DFT results

MnCu5 in C2/m by r2SCAN meta-GGA → elongation of the equilibrium crystal shape 1.01, flatness of the equilibrium crystal shape 1.01, surface energy weighted by Wulff facet area fractions 1.602 J/m2, E_form (5 nm NP) 0.150 eV per atom, sphericity of the equilibrium crystal shape 0.93
BaZnGaF7 (10-1) in P21/c by r2SCAN meta-GGA (remark: perhaps lowered by a distortion) → surface energy σ 0.55 J/m2